Task: estimate the r²SCAN+SOC result for the (100) face of BaPt2Zn2 (I4/mmm) (8.6 Å thin film).
Answer: near-Fermi-level density of states (DOS, window half-width ≈ 0.2 eV) 0.447 states/eV per atom

Task: estimate the DFT (PBEsol) result for the (001) face of In2NZr4 (I41/amd) (13.8 Å thin film).
Answer: near-Fermi-level density of states (DOS, window half-width ≈ 0.2 eV) 0.676 states/eV per atom